Simulation summary

Compound  Case  Functional  Remark  Bader charge of the reacting Ta atom at the transition state [e]  Bader charge of the reacting N atom at the transition state [e]  Bader charge of the reacting Mo atom at the transition state [e]  Bader charge of the reacting Cl atom at the transition state [e]
amorphous Ta2O5 with 4.7 OH per nm²  reaction [C6H6N]* + MoCl5 → Cl* + [C6H6N]MoCl4 at a full inhibitor layer of aniline (bound by aniline + OH* → C6H6N* + H2O; 3.9 per nm²), less one molecule per cell,, 1.27 nm² cell  r²SCAN+rVV10  an unconfirmed saddle; one patch of a glass that a learned potential made; the slab has a lower form  2.94  -1.33  1.90  -0.61